* AlSb (aluminum antimonide), Au substituting for Al: DD-RSH-CAM (remark: this charge state isn't settled) Au–Sb nearest-neighbour bond length for charge +1 2.66 Å, Au displacement from the ideal lattice site, charge state +1 0.10 Å